We ran HISS + one-dimensional multiphonon theory with HSE06 coupling on a $\mathrm{As_{In}}$ center in ZB InP (net spin 0 μB at charge +2 and 1 μB at charge +1) (remark: other routes probably dominate; such values missed their lab check badly, and real capture can be far faster) and found that its direct multiphonon hole capture cross-section at room temperature, charge state +1 is 1.4e-21 cm².
When the band of the rock of CH3 bonded to C (mixed with the twist of CH2 bonded to C and Zn; the lower in wavenumber of 2 such; 2 modes per cell) at the reacting site before the step O-H* + O-ZnEt* → (O)2Zn* + C2H6 (earlier: ZnEt2 binds at O-H and loses Et as C2H6) on amorphous InGaZnO$_{4}$ surface with 6.9 OH groups per nm² (1.2 nm² cell) is calculated with DFT-PBEsol (remark: such values missed their lab check in r2SCAN+rVV10; one small patch, and a learned potential made the glass), the intensity-weighted centroid of the harmonic frequencies is 922 cm^-1.
When the band of the O-H stretch of hydrogen-bonded OH bonded to Si (the 2nd highest in wavenumber of 3 such; one mode per cell) at the reacting site after the step O-H* + SiMe3(OMe) → O-SiMe2(OMe)* + CH4 on amorphous SiO$_{2}$ surface with 4.1 OH groups per nm² (1.5 nm² cell) is calculated with r2SCAN+rVV10 (remark: not checked against measurements; one small patch, and a learned potential made the glass; the product may have lower forms), the IR intensity per cell from the dynamic dipole normal to the surface is 0.7 km/mol.
When the Al(Me-amd)(CH$_{3}$) adsorbate on Al-terminated NiAl(100) (Me-amd: N,N'-dimethylacetamidinate) is calculated with RPBE//rev-vdW-DF2 (remark: the same calculation in rev-vdW-DF2 missed its lab check), the E$_{form}$ using solid Al and CH$_{4}$, NH$_{3}$ and H$_{2}$ gases as references is 3.77 eV.